Computed values

ScOBr (P4/nmm) was studied in evGW0@PBEsol, where its calculated band-gap energy equals 6.5 eV.
Pb5S2Se3 (#139) (+3% biaxial strain in (001), no Poisson relaxation) was studied in DFT (PBEsol), where its calculated band-gap energy equals 0.3 eV.
Within hybrid DFT (HSE06), Y2Se2Te (#71) (at the lattice parameters of Sc2Se2Te) is found to have a calculated band-gap energy of 1.3 eV.
Within OFR2, Zn4S3Te (#38) is found to have a calculated band-gap energy of 0.9 eV.